First-principles data

With r2SCAN on HSE06 geometries, we obtain for a carbon–titanium defect pair (CO–TiZr) in monoclinic zirconium oxide (charge -1, spin 1/2, on the O site with 4 Zr at a mean 2.21 Å, about C1 symmetry, nucleus: O with 3 Zr at 2.05 to 2.17 Å, 2.98 Å from the atom with the most spin) (remark: this charge is never the stable one) an e²qQ/h for ¹⁷O of -0.56 MHz and a ∫(ρ↑ − ρ↓) dV over the atom's Voronoi cell of 0.024 electrons.
Calculations on a nitrogen–zirconium defect pair (NO–ZrHf) in ferroelectric orthorhombic hafnium dioxide (charge 0, spin 1/2, on the O site with 3 Hf at a mean 2.10 Å, about C1 symmetry, nucleus: O with 1 Zr at 2.04 Å and 2 Hf at 2.13 to 2.16 Å, 2.68 Å from the atom with the most spin) with r2SCAN on HSE06 geometries (remark: the electron may be partly the host's own) yield an e²qQ/h for ¹⁷O of 1.61 MHz and a ∫(ρ↑ − ρ↓) dV over the atom's Voronoi cell of 0.046 electrons.
Calculations on a palladium-on-aluminum substitution (PdAl) in α-aluminium oxide (R-3c, No. 167) (charge -1, spin 1, about C3 symmetry, nucleus: O with 4 Al at 1.82 to 2.01 Å, 4.22 Å from the atom with the most spin, mean of 3 alike) with r2SCAN on HSE06 geometries (remark: the sign means little, as η is near 1) yield an e²qQ/h for ¹⁷O of 2.06 MHz.
With r2SCAN on HSE06 geometries, we obtain for a magnesium–silicon defect pair (MgGa–SiGa) in beta-gallia (charge +1, spin 1/2, on the Ga site with 4 O at a mean 1.84 Å and the Ga site with 6 O at a mean 2.00 Å, about C1 symmetry, nucleus: O with 2 Ga at 1.92 to 2.09 Å and 1 Mg at 2.14 Å, with the most spin) an e²qQ/h for ¹⁷O of -11.4 MHz and a ∫(ρ↑ − ρ↓) dV over the atom's Voronoi cell of 0.742 electrons.
With r2SCAN on HSE06 geometries, we obtain for a carbon–potassium defect pair (C_O–K_i) in quartz (silicon dioxide) (P3221, No. 154) (charge 0, spin 1/2, about C1 symmetry, nucleus: O with 2 Si at 1.61 to 1.62 Å, 2.78 Å from the atom with the most spin) an e²qQ/h for ¹⁷O of -4.93 MHz and a ∫(ρ↑ − ρ↓) dV over the atom's Voronoi cell of 0.032 electrons.
Calculations on a tantalum–yttrium defect pair (TaHf–YZr) in hafnium zirconate (Pc, No. 7) (polar orthorhombic phase, Hf and Zr in alternate (001) planes, charge +1, spin 1/2, about C1 symmetry, nucleus: O with 2 Hf at 2.11 to 2.16 Å, 1 Y at 2.38 Å and 1 O at 2.39 Å, with the most spin) with r2SCAN on HSE06 geometries (remark: a lower, rearranged state exists) yield an e²qQ/h for ¹⁷O of -9.47 MHz and a ∫(ρ↑ − ρ↓) dV over the atom's Voronoi cell of 0.577 electrons.
Calculations on a cobalt-on-titanium substitution (CoTi) in anatase (titania) (charge -1, spin 2, about Cs symmetry, nucleus: O with 2 Ti at 1.86 to 1.94 Å and 1 Co at 1.99 Å, 1.99 Å from the atom with the most spin, mean of 2 alike) with r2SCAN on HSE06 geometries yield an e²qQ/h for ¹⁷O of -1.68 MHz and a ∫(ρ↑ − ρ↓) dV over the atom's Voronoi cell of 0.092 electrons.